Simulation summary

| compound | space group | case | theory | remark | result |
|---|---|---|---|---|---|
| C | Fd-3m | O on C's site next to a vacancy of C, charge +1, spin 1/2, about Cs symmetry | HSE | may be spin-contaminated | N↑ − N↓ summed over all C atoms 0.99 electrons; N↑ − N↓ summed over all O atoms 0.01 electrons |
| monoclinic HfO₂ | P2₁/c | Nb(Hf)-C(O), S = 1/2 center of charge 0 and roughly C1 symmetry, on the O site coordinated by 4 Hf at 2.20 Å on average | PBEsol on HSE06 geometries | this charge is never the stable one | N↑ − N↓ summed over all C atoms 0.62 electrons; N↑ − N↓ summed over all Hf atoms 0.11 electrons; N↑ − N↓ summed over all Nb atoms 0.00 electrons; N↑ − N↓ summed over all O atoms 0.27 electrons |
| 3C-SiC | - | Cr(Si) defect, 3C polytype, q = 0, S = 1, near-Td | HSE | - | N↑ − N↓ summed over all C atoms -0.31 electrons; N↑ − N↓ summed over all Cr atoms 2.20 electrons; N↑ − N↓ summed over all Si atoms 0.11 electrons |